Simulation summary

| Crystal | Case | Method | Remark | Result |
|---|---|---|---|---|
| hydroxylated α-Al2O3 substrate, (0001) face, bridging OH site density 15.3 nm⁻² | reaction O-H* + O-TiCl3* → (O)2TiCl2* + HCl (later ligand exchange; following O-H* + TiCl4 → O-TiCl3* + HCl; the grafted Ti is bonded to one O and two OH of the surface), 1.37 nm² cell | ωB97M-V//r²SCAN+rVV10 | not checked against measurements | energy change of reaction to the separated products at the most favorable site identified 1.05 eV |
| a-SiO2 (4.1 OH/nm²) | band of the O-H stretch of hydrogen-bonded OH bonded to Si (the 3rd highest in wavenumber of 3 such; one mode per cell) at the reacting site after the step O-H* + SiMe3(OEt) → O-SiMe2(OEt)* + CH4, 1.5 nm² cell | DFT-PBEsol | one small patch, and a learned potential made the glass; the product may have lower forms | average interatomic distance in the bonds that stretch 1.017 Å |